## ScB<sub>4</sub>As<sub>5</sub> (I-4)
PBEsol results
directional harmonic mean hole mass ⟨1/m<sub>h</sub>*⟩⁻¹: 0.464 mₑ

## BaSrCl<sub>4</sub> (P4/mmm), under biaxial strain of +2.4% in the (110) plane, other dimensions fixed
r2SCAN results
directional harmonic mean hole mass ⟨1/m<sub>h</sub>*⟩⁻¹: 1.190 mₑ
strain energy per atom: 8.108 meV/atom
avg. in-plane stress (+ = tension): 1.822 GPa

## Cd<sub>3</sub>Be<sub>5</sub>Te<sub>8</sub> (R3m)
PBEsol results
directional harmonic mean hole mass ⟨1/m<sub>h</sub>*⟩⁻¹: 0.357 mₑ

## As<sub>3</sub>N<sub>5</sub> (C2/c)
r2SCAN results
directional harmonic mean hole mass ⟨1/m<sub>h</sub>*⟩⁻¹: 1.027 mₑ